Benchmark for alpha-UO2(OH)2

Density. Calculations give 6.87 g/cm³ with r2SCAN+rVV10 and 6.711 g/cm³ with r2SCAN meta-GGA. Experiment gives 6.73 g/cm³ (α).

Formation energy. Calculations give -2.317 eV/atom with r2SCAN+rVV10. In the lab it is -1534.1 kJ/mol, or -2.2714 eV/atom (formation enthalpy, α, orthorhombic, 298.15 K, average of solubility-derived and hydration-enthalpy-extrapolated values) and -365.2 kcal/mol, or -2.262 eV/atom (formation enthalpy, α, 298 K).